Cu₂Al₃ in P3̄m1, (101̄0) slab, t_film = 3.6 Å; PBE; electron work function 4.30 eV
TaWSi₄ in Cmmm, (010) slab, t_film = 4.0 Å; PBEsol; electron work function 4.45 eV
FeB-type titanium monosilicide in Pnma, (001) slab, t_film = 5.0 Å; rev-vdW-DF2; electron work function 4.52 eV
B₂CTe in R3m, two-dimensional structure, N = 4 layers; optB86b-vdW (remark: doubtful); electron work function 4.39 eV
ZrPtS2Te2 in Pm, sheet, 2 layers; r2SCAN (remark: doubtful); electron work function 4.44 eV
AuCu3-type YIn3 in Pm-3m, (111) surface, 10.5 Å film; PBEsol; electron work function 4.05 eV
B20 cobalt monosilicide in P2₁3, (001) slab, t_film = 11.0 Å; r2SCAN; electron work function 4.56 eV [experiment: CoSi (P213): work function = 4.87 eV (polycrystal)]
CuSnO₂ in P4mm, two-dimensional structure, N = 2 layers; RPBE+D3; electron work function 4.98 eV
TiCrSb₂ in P3̄m1, (101̄0) slab, t_film = 3.5 Å; PBEsol (remark: doubtful); electron work function 4.71 eV
ZrTi₂N₃ in P3̄m1, (101̄0) slab, t_film = 5.3 Å; PBE; electron work function 4.05 eV
Ti₂NbCN₂ in Immm, (001) slab, t_film = 4.6 Å; PBE; electron work function 3.06 eV
RuNiGeSi in P21, (001) surface, 9.5 Å film; PBE; electron work function 4.66 eV